barium aluminum tantalate [No. 123]
functional: DFT-r2SCAN
formation energy: -3.29 eV/atom